Computed values

carbon-doped AlSb (F-43m) with a dopant concentration of 5.4×10²⁰ atoms/cm³ (3.12% of the antimony replaced), periodically repeated neutral impurity, at the pure host's r2SCAN+rVV10 lattice constants, SOC not included / LAK on r²SCAN geometries (remark: the same calculation in HSE06 missed its lab check) / optical effective mass of the holes: 0.431 m_e / unscreened plasma energy: 1.31 eV
Si-substituted GaAlAs$_{2}$ (P-4m2, 1.56% of As atoms replaced, dopant density 3.4×10²⁰ cm⁻³), periodically doped ordered alloy, neutral impurities, r2SCAN cell parameters from before doping, excluding SOC / TASK on r²SCAN geometries (remark: the same calculation in HSE06 missed its lab check) / optical effective mass of the holes: 0.496 m_e / unscreened plasma energy: 0.975 eV